Computed values

Crystal & System & Functional & Wiberg bond order between the central Al and the leaving As & IAO atomic charge at the Al centre [e] & IAO charge on the leaving As [e] \\
\hline
2nd intermediate of Al-As scission in AlAs wet etching (etchant H3PO4, water solvent, cluster model AlCl2(H2O)-AsH2) & 3 further explicit waters, etchant at 1 mol/L, a path on which the metal first binds the new group; at this point: with the bond whole and a new group other than water on the metal & ωB97M-V/SMD//B3LYP-D4 & 0.44 & 1.09 & 0.28 \\